DD-r²SCAN gives rhenium incorporated on the indium sublattice (Re_In) in InP (indium phosphide) (most favourable atomic arrangement for each defect charge) a transition level ε(+1/0) measured from the VBM of 0.59 eV, a shift per unit pressure of the (+1/0) defect level measured from the valence band edge, E_T − E_V of -19 meV/GPa and a linear pressure coefficient of E_CBM − ε(+1/0) of 106 meV/GPa.
PBEsol ΔSCF on r²SCAN geometries predicts that titanium incorporated on the zinc sublattice (Ti_Zn) in ZnSe (zinc selenide) (charge +2, atom: Se with 1 Ti at 2.42 Å and 3 Zn at 2.57 to 2.58 Å, 2.4 Å from the defect) (remark: such values missed their lab check, which had only other elements) has a Se 3d BE shift vs. pristine crystal of 0.84 eV.
DD-PBE0 on HSE06 geometries predicts that the carbon-zinc pair (C_Al–Zn_Al) in α-alumina in R-3c, #167 (charge +2, spin 1, about C1 symmetry, nucleus: Al with 6 O at 1.79 to 2.00 Å, 3.32 Å from the atom with the most spin) has a ²⁷Al C_Q of -4.50 MHz and a Voronoi atomic spin population ρ of -0.009 electrons.
optB88-vdW//rev-vdW-DF2 gives the decomposition of surface-bound CH3Cl to surface-bound CH3 and chlorine adatom on Cu(111) (remark: the same calculation in rev-vdW-DF2 missed its lab check) an E_a from the adsorbed reactant of 0.78 eV and an apparent activation energy relative to the gas-phase reactant of 0.41 eV.
HSE06 on r²SCAN geometries predicts that an In atom (bonded to 6 O; 3.25 Å from the defect) at interstitial H (charge -1; as H on metal; nearest metals Zn at 1.7 Å, Zn at 1.7 Å, Zn at 2.6 Å, In at 2.6 Å and In at 3.3 Å) in amorphous indium-zinc oxide (1:5 In:Zn) (remark: such values missed their lab check, which had only other elements; a learned potential made the glass; usually not the lowest form at this charge) has a ¹¹⁵In C_Q of 139 MHz.
r²SCAN with HSE06 band edges gives Sr on Ga's site in Ga7AlAs8 in F-43m (an ordered alloy, on the 24g site with 4 As neighbours at a mean 2.46 Å) (remark: unreliable, as a larger cell changes the relaxation energy greatly; this method missed its lab check on levels) a Franck–Condon shift for electron capture at charge 0 of 0.30 eV and a ⟨ħω⟩ (e⁻ capture, initial q = 0) of 16 meV.
a mean-field microkinetic model on r²SCAN+rVV10//rev-vdW-DF2 (worse than guessing on published processes) predicts that thermal ALD of Co on Co(0001) from Co(iPr-amd)2, then O2, then NH3 (doses: 10 Pa for 2 s then 100 Pa for 10 s then 100 Pa for 10 s, with 5 s purges, iPr-amd: N,N'-diisopropylacetamidinate) (remark: this model missed its lab check; the precursor already loosens a ligand as it lands; the model has no sink for the precursor's carbon, so any that stays limits growth; the precursor may be bound too weakly, as this method favours another spin; saturation is unsure, as dense layers rebuild the surface; self-limited growth) has a net growth per cycle (GPC) of Co at 400 °C of 1.1 atoms/nm².
r²SCAN on HSE06 geometries gives the germanium-manganese pair (Ge_Ga–Mn_Ga) in GaN (gallium nitride) (charge +1, spin 2, about C1 symmetry, nucleus: Ga with 4 N at 1.94 to 1.97 Å, 3.18 Å from the atom with the most spin) (remark: the isotropic part lacks core polarization; in a test radical the isotropic part was over 25% off the all-electron value) an isotropic hyperfine parameter a(⁶⁹Ga) of 21.2 MHz and an axial hyperfine coupling constant b of ⁶⁹Ga (with A∥ = a + 2b) of 1.36 MHz.
ωB97M-V//ωB97X-D3(BJ) predicts that the gas-phase formation of InF3 and CH4 from In(CH3)F2 and HF by protonolysis has an Eckart κ(T) for the highest transition state at T = 100 °C of 2.9, an Eckart κ(T) for the highest transition state at T = 200 °C of 1.9, an Eckart κ(T) for the highest transition state at T = 300 °C of 1.5 and an Eckart κ(T) for the highest transition state at T = 400 °C of 1.4.
PBEsol on r²SCAN geometries predicts that Rh migration by the vacancy mechanism in Ru in P63/mmc (on Ru's site, paired with a vacancy of Ru) (remark: not checked against measurements) has an activation energy for migration within the (001) plane of 2.42 eV, an upper bound on the 3D migration barrier of 2.45 eV, an energy of the highest solute–vacancy exchange transition state above the lowest-energy solute–vacancy pair of 2.30 eV and a solute–vacancy binding enthalpy at 0 K (positive when the pair is bound) of 0.12 eV.
r2SCAN gives interstitial C next to interstitial C in C in Fd-3m (charge 0, C1 symmetry, local vibrational mode: the 2nd highest of 5 found about its light atoms) (remark: the defect has a further local mode, which wasn't calculated) a fraction of the mode's kinetic energy on the defect C whose nearest-C distance is the shorter of 0.50, a fraction of the mode's kinetic energy on one C atom 1.34 Å from the defect C atom of 0.21, a fraction of the mode's kinetic energy on one C atom 1.28 Å from the defect C atom of 0.12, a fraction of the mode's kinetic energy on one C atom 1.37 Å from the defect C atom of 0.12, a fraction of the mode's kinetic energy on a nearby C atom of 0.03 and an angle between the atomic displacement and a ⟨111⟩ axis, on the defect C with the shorter nearest-C distance of 7 degrees.
ωB97M-V//r²SCAN+rVV10 predicts that the ligand transfer F* + TiCl4 → Cl* + TiFCl3, which hands Cl to a top La atom (originally bonded to 9 F; already with 1 Cl in place of as many F) on LaF3 (0001) (1.33 nm² supercell) (remark: not checked against measurements; other bonds change too) has a binding energy of the reactant on the surface before reaction (negative if bound) of -1.30 eV, an energy of the separated products relative to the separated reactants of -0.41 eV, a reaction energy from the separated reactants to the adsorbed products, before desorption of -1.70 eV and an energy change on desorption of the gaseous product of 1.29 eV.